DFT results

LiScS$_{2}$ (space group R$\bar{3}$m), at p = 4 GPa; optB88-vdW; calculated min. direct gap: 2.380 eV
CdZnS$_{2}$ (space group P$\bar{4}$m2); HSE06@PBE; calculated min. direct gap: 2.488 eV